DFT results

[DD-r2SCANH with spin-orbit coupling] rhombohedral barium orthovanadate (space group R-3m): DD-r²SCANH direct–fundamental gap difference E_g,dir − E_g = 0.18 eV
[DD-r2SCANH with spin-orbit coupling] monoclinic lanthanum(III) tungstate (space group C2/c): DD-r²SCANH direct–fundamental gap difference E_g,dir − E_g = 0.08 eV
[DD-r2SCANH with spin-orbit coupling] cubic Ag3HfNaTe4 (space group P-43m): DD-r²SCANH direct–fundamental gap difference E_g,dir − E_g = 0.51 eV
[DD-r2SCANH with spin-orbit coupling] monoclinic Ba3Ca3Li8N12Si4 (space group P2): DD-r²SCANH direct–fundamental gap difference E_g,dir − E_g = 0.07 eV
[DD-r2SCANH] Nd(OH)3 (space group P63/m) (remark: 4f levels left out): DD-r²SCANH direct–fundamental gap difference E_g,dir − E_g = 0.00 eV
[DD-r2SCANH with spin-orbit coupling] KNaBiS2 (space group P-1): DD-r²SCANH direct–fundamental gap difference E_g,dir − E_g = 0.06 eV
[DD-r2SCANH] hexagonal NaNd3S7Si (space group P63) (remark: 4f levels left out): DD-r²SCANH direct–fundamental gap difference E_g,dir − E_g = 0.16 eV
[DD-r2SCANH with spin-orbit coupling] 3R-AgO2Sc: DD-r²SCANH direct–fundamental gap difference E_g,dir − E_g = 0.67 eV
[DD-r2SCANH with spin-orbit coupling] Cs2NiTe2 (space group Cmmm): DD-r²SCANH direct–fundamental gap difference E_g,dir − E_g = 0.72 eV
[DD-r2SCANH with spin-orbit coupling] rhombohedral B2InO6Sc (space group R-3): DD-r²SCANH direct–fundamental gap difference E_g,dir − E_g = 0.31 eV
[DD-r2SCANH with spin-orbit coupling] monoclinic O6Sb2W (space group P21/c): DD-r²SCANH direct–fundamental gap difference E_g,dir − E_g = 0.04 eV
[DD-r2SCANH with spin-orbit coupling] orthorhombic AgCu2HfLiS2Te2 (space group Cmm2): DD-r²SCANH direct–fundamental gap difference E_g,dir − E_g = 0.26 eV
[DD-r2SCANH with spin-orbit coupling] Hf4Zr16O37S (space group P1): DD-r²SCANH direct–fundamental gap difference E_g,dir − E_g = 0.03 eV
[DD-r2SCANH with spin-orbit coupling] hexagonal Cs2F3O3Tc (space group P63mc): DD-r²SCANH direct–fundamental gap difference E_g,dir − E_g = 0.02 eV
[DD-r2SCANH with spin-orbit coupling] Zn2Sn3Ta2O13 (space group P-1): DD-r²SCANH direct–fundamental gap difference E_g,dir − E_g = 0.02 eV
[DD-r2SCANH with spin-orbit coupling] BaZrSeS2 (space group P4/mbm): DD-r²SCANH direct–fundamental gap difference E_g,dir − E_g = 0.06 eV
[DD-r2SCANH with spin-orbit coupling] tetragonal Cd6STe5 (space group P-421m): DD-r²SCANH direct–fundamental gap difference E_g,dir − E_g = 0.00 eV
[DD-r2SCANH with spin-orbit coupling] tetragonal CuI4La (space group P4/nbm): DD-r²SCANH direct–fundamental gap difference E_g,dir − E_g = 0.00 eV
[DD-r2SCANH] orthorhombic calcium silicon nitride (space group P212121): DD-r²SCANH direct–fundamental gap difference E_g,dir − E_g = 0.00 eV
[DD-r2SCANH with spin-orbit coupling] orthorhombic BeTe2Zn (space group Pmn21): DD-r²SCANH direct–fundamental gap difference E_g,dir − E_g = 0.03 eV